crystal  case  method  remark  only stable charge state [e]
monoclinic As2Se3  interstitial Na (Na_i)  r2SCAN+rVV10 with HSE06 band edges  the carriers may be the host's own; a lower state may be missing; a further charge may be stable  1
2H-MoTe2  W on the Mo site (W_Mo)  HSE06  a further charge may be stable  0.00